DFT results

| compound | symmetry | case | functional | remark | result |
|---|---|---|---|---|---|
| Ta2HfMoSe8 | P3m1 | - | LDA | - | DOS within ~0.4 eV of E_F 0.449 states/eV per atom |
| PdNi7Ge4Si4 | Pm | uniaxially strained by +0.8% along [001] | BLYP | - | DOS within ~0.4 eV of E_F 0.309 states/eV per atom |
| Nb2TiVO8 | Cmm2 | - | PBEsol | - | DOS within ~0.4 eV of E_F 0.437 states/eV per atom; spin polarization around the Fermi energy 53.12 %; max. atomic spin moment m_s 1.459 μB |
| Ti3Ta3Al2C4 | P3m1 | - | PBEsol | - | DOS within ~0.4 eV of E_F 0.340 states/eV per atom |
| Ta2NbC3 | Pmc21 | - | PBE | - | DOS within ~0.4 eV of E_F 0.445 states/eV per atom |
| Fe3NiB2 | Cmcm | -2% biaxial strain parallel to (001) | LDA | - | DOS within ~0.4 eV of E_F 0.730 states/eV per atom; spin polarization around the Fermi energy -26.47 %; max. atomic spin moment m_s 2.110 μB |
| Cu8SbAs3 | Amm2 | - | PBEsol | - | DOS within ~0.4 eV of E_F 0.312 states/eV per atom |
| Nb2S3Se | P-6m2 | P-6m2 order with 15% unlike pairs | PBE+D3(BJ) | doubtful | DOS within ~0.4 eV of E_F 0.697 states/eV per atom |
| WHfS4 | P-3m1 | - | PBE+D3(BJ) | - | DOS within ~0.4 eV of E_F 0.125 states/eV per atom |
| Ta3Ni2Si | Fd-3m | - | PBE | doubtful: the average over energy may be far from the value at the Fermi level itself, and can even change the other way | DOS within ~0.4 eV of E_F 0.835 states/eV per atom |
| TaMo2Co8Ni | Pmm2 | - | PBEsol | - | DOS within ~0.4 eV of E_F 0.943 states/eV per atom; max. atomic spin moment m_s 0.001 μB |
| dicopper tin trisulfide (Cu2SnS3) | Cm | [100] axis strained by +2%, remaining dimensions unchanged | r2SCAN | - | DOS within ~0.4 eV of E_F 0.341 states/eV per atom; ΔE vs. the undeformed cell 2.204 meV atom⁻¹; axial stress under uniaxial loading (tensile positive) 1.953 GPa |
| La3BiAl2O9 | P4/mmm | - | r2SCAN | doubtful | DOS within ~0.4 eV of E_F 0.254 states/eV per atom |
| ordered Zr0.5Ti0.5Si2 | C2/m | +1.6% biaxial strain parallel to (100) | PBEsol | - | DOS within ~0.4 eV of E_F 0.286 states/eV per atom; ΔE vs. the undeformed cell 7.653 meV atom⁻¹; mean in-plane stress σ_∥ (positive = tensile) 4.995 GPa |
| Nb3WNi4Si4 | Pm | -0.8% biaxial strain parallel to (001) | LDA | - | DOS within ~0.4 eV of E_F 0.568 states/eV per atom; ΔE vs. the undeformed cell 2.068 meV atom⁻¹; mean in-plane stress σ_∥ (positive = tensile) -3.245 GPa |
| Hf3Ta3Al6C10 | P-3m1 | - | PBE | - | DOS within ~0.4 eV of E_F 0.168 states/eV per atom |
| C14 YOs2 | - | -4.5% biaxial strain parallel to (0001) | r2SCAN | - | DOS within ~0.4 eV of E_F 0.655 states/eV per atom; ΔE vs. the undeformed cell 99.44 meV atom⁻¹; mean in-plane stress σ_∥ (positive = tensile) -22.18 GPa |
| RuCuAl2 | Cmmm | biaxially strained by -1.5% in the (100) plane, cell otherwise fixed | SCAN | - | DOS within ~0.4 eV of E_F 0.281 states/eV per atom |
| Zr2Nb4C3N3 | P3m1 | +2.4% biaxial strain parallel to (10-10) | PBEsol | - | DOS within ~0.4 eV of E_F 0.325 states/eV per atom |
| La3FeAl2O9 | P4/mmm | - | r2SCAN | - | DOS within ~0.4 eV of E_F 0.169 states/eV per atom; spin polarization around the Fermi energy -55.67 % |
| ordered Hf0.25Ti0.75Si | P21/m | uniaxially strained by -0.75% along [100] | PBE | - | DOS within ~0.4 eV of E_F 0.399 states/eV per atom; ΔE vs. the undeformed cell 0.750 meV atom⁻¹; axial stress under uniaxial loading (tensile positive) -2.031 GPa |
| FeNiS2 | Fd-3m | - | rVV10 | - | DOS within ~0.4 eV of E_F 0.919 states/eV per atom; spin polarization around the Fermi energy -42.41 %; max. atomic spin moment m_s 2.559 μB |
| TiMo2ReS8 | Imm2 | uniaxially strained by -0.5% along [100] | rSCAN | - | DOS within ~0.4 eV of E_F 0.167 states/eV per atom |
| HfTi6N7 | I4/mmm | +1% biaxial strain parallel to (001) | PBEsol | - | DOS within ~0.4 eV of E_F 0.411 states/eV per atom; ΔE vs. the undeformed cell 4.052 meV atom⁻¹; mean in-plane stress σ_∥ (positive = tensile) 6.539 GPa |
| BaFeO3 | Pm-3m | spin polarisation off | PBEsol | doubtful | DOS within ~0.4 eV of E_F 1.185 states/eV per atom; energy difference E − E(FM start) 924.3 meV per Fe atom |
| NbMo3S8 | P-6m2 | uniaxially strained by +0.75% along [0001] | GFN1-xTB (tight binding) | doubtful: it relaxed to a cell whose proportions differ from the given one's by over 8% | DOS within ~0.4 eV of E_F 0.227 states/eV per atom; ΔE vs. the undeformed cell 0.258 meV atom⁻¹; axial stress under uniaxial loading (tensile positive) 0.627 GPa |
| ZrMo2N3 | P6322 | +1.2% biaxial strain in the (11-20) plane | r2SCAN | - | DOS within ~0.4 eV of E_F 0.392 states/eV per atom |
| SnC2SiO8 | Immm | - | PBEsol | doubtful | DOS within ~0.4 eV of E_F 0.296 states/eV per atom |
| HfWO4 | Pc | +1% biaxial strain in the (001) plane | PBE | - | DOS within ~0.4 eV of E_F 0.367 states/eV per atom; ΔE vs. the undeformed cell 2.129 meV atom⁻¹; mean in-plane stress σ_∥ (positive = tensile) 3.177 GPa |
| NbW3S7Se | P3m1 | -0.8% uniaxial strain along [11-20] | r2SCAN+D3(BJ) | - | DOS within ~0.4 eV of E_F 0.201 states/eV per atom; ΔE vs. the undeformed cell 0.890 meV atom⁻¹; axial stress under uniaxial loading (tensile positive) -1.776 GPa |
| ordered Co2Si0.75Ge0.25 | Pm | +1.5% biaxial strain parallel to (001) | r2SCAN | - | DOS within ~0.4 eV of E_F 0.665 states/eV per atom; spin polarization around the Fermi energy -40.28 %; max. atomic spin moment m_s 1.189 μB |
| SrLaCuO4 | Cmcm | - | r2SCAN | - | DOS within ~0.4 eV of E_F 0.246 states/eV per atom; energy per atom referenced to the I4mm atomic arrangement 2.347 meV atom⁻¹ |